We ran r2SCAN + spin-orbit coupling on W2MoSe6 (P3m1) and found that its valence spin splitting is 0.00 meV and its conduction spin splitting is 21 meV.
When orthorhombic Sr5In2P6 (Pbam) is calculated with r2SCAN+rVV10 shifted to the HSE06 gap, the refractive index at 589 nm (along a) is 3.34, the refractive index at 589 nm (along b) is 3.89 and the refractive index at 589 nm (along c) is 3.32.
When triclinic Pd8BiAs2 (P-1) is calculated with r2SCAN, the mean Bader basin volume (Pd) is 16.2 Å³, the mean Bader basin volume (Bi) is 19.8 Å³ and the mean Bader basin volume (As) is 14.6 Å³.
When TaRuP (Pnma) is calculated with r2SCAN, the field gradient Vzz (Ta) is -13.7 ×10²¹ V/m², the field gradient's asymmetry (Ta) is 0.24, the quadrupole coupling size (Ta) is 1048 MHz, the highest NQR line (Ta) is 223 MHz, the field gradient Vzz (Ru) is -1.50 ×10²¹ V/m² and the field gradient's asymmetry (Ru) is 0.67.
We ran r2SCAN on tetragonal ZrCoCuSi2 (I-4m2) and found that its quadrupole coupling size (Co) is 25.6 MHz, its highest NQR line (Co) is 5.49 MHz, its field gradient Vzz (Cu) is 0.69 ×10²¹ V/m², its field gradient's asymmetry (Cu) is 0.00, its quadrupole coupling size (Cu) is 3.65 MHz and its highest NQR line (Cu) is 1.82 MHz.
When rhombohedral LiMgSeI (R3m) is calculated with HSE06, the calculated least direct gap is 4.03 eV, the calculated band gap with spin-orbit coupling is 3.83 eV and the calculated least direct gap with spin-orbit coupling is 3.83 eV.
We ran r2SCAN on orthorhombic CaAu4In (Cmcm) and found that its electrons per atom (filled shells, Au 5d) is 9.7, its band centre from the Fermi level (filled shells, Au 5d) is -4.60 eV, its electrons per atom (filled shells, In 5s) is 1.5, its band centre from the Fermi level (filled shells, In 5s) is -5.43 eV, its electrons per atom (filled shells, In 5p) is 2.2 and its band centre from the Fermi level (filled shells, In 5p) is -3.35 eV.
When triclinic C7H11N3O2S (P-1) is calculated with r2SCAN+rVV10, the calculated least direct gap is 3.44 eV.